DFT results

- (10-1) Li4CrTiO6 surface [C2, No. 5]: r2SCAN (remark: on (10−1), C next to Cr, H to Cr and O) dissociative adsorption barrier of gas-phase CH4 (r2SCAN) 1.31 eV, CH4 dissociation barrier relative to the adsorbed molecule at the r2SCAN level 1.40 eV, transition-state (TS) energy for CH4 splitting at the r2SCAN level 1.31 eV
- (11-20) Sr6La2Al5Ta3O24 surface [R-3m, No. 166]: r2SCAN electron affinity at the semilocal level 2.49 eV, semi-local DFT ionization potential (IP) 6.58 eV
- YBiFe6(BO3)8 [P2, No. 3]: r2SCAN+U shear modulus of elasticity 63 GPa, Young's modulus E 169 GPa
- Pb31BiSe32 [Pm-3m]: r2SCAN+rVV10 formation energy from the elements -0.65 eV atom⁻¹
- (110) Zr2CoNi surface [Fm-3m, No. 225]: r2SCAN surface formation energy 1.73 J/m2
- Ba2MgF6 [I4/mmm]: an estimate of Ce³⁺'s light (r2SCAN+U ΔSCF and a learned potential's force constants) estimated Stokes shift of the Ce³⁺ emission 0.58 eV, estimated FWHM of each of the two Ce³⁺ emission bands at 300 K 300 meV
- Gd2Os [P2_1/m, No. 11]: r2SCAN+rVV10 magnetic moment per atom 4.85 μB per atom
- Sc2RhSn6 [Cmmm, No. 65]: r2SCAN density ρ 7.29 g/cc, E_compound − E_competing phases 25 meV atom⁻¹, cohesive energy 4.11 eV atom⁻¹, total DOS at the Fermi energy 0.48 per eV per atom
- (001) Y2OS2 surface [P2_1/c, No. 14]: r2SCAN surface formation energy 0.87 J/m2
- Be2GeSiN4 [I-4, No. 82], point defect Cu(Be): the study of a defect (r2SCAN, against HSE06's band edges) E_form (mid-gap Fermi level, growth conditions favoring the defect) 2.92 eV
- Li18AuTa17O36 [P3m1, No. 156]: r2SCAN shear modulus of elasticity 95 GPa, Young's modulus E 239 GPa
- CsCaCo4P4 [P4/mmm, No. 123]: PBEsol formation energy from the elements -0.77 eV atom⁻¹
- Ce2Mn3Cu9P7 [P-6], (21-31) surface: RPBE H adsorption energy (RPBE) -0.55 eV, S adsorption energy (RPBE) -2.00 eV, RPBE adsorption energy of H relative to that of S 1.44 eV
- TaMn2B4 [Immm], double counting: fixed, kelvin: 600: r2SCAN+DMFT at 600 K with a fixed double counting, paramagnetic E_g (DMFT, paramagnetic) 0.0 eV, maximum instantaneous local moment along a single axis (DMFT) 2.35 Bohr magnetons
- Gd2SnSe5 [Pbam, No. 55]: r2SCAN formation energy from the elements -1.48 eV atom⁻¹
- S8O [Pca2_1, No. 29]: r2SCAN B_0 6 GPa